Calculated properties

crystal, symmetry, theory, elastic shear modulus [GPa], Young's modulus of elasticity [GPa]
HfMo3C3, Pm-3m, r2SCAN, 199, 487
NaHf4N5, R-3m, r2SCAN, 112, 279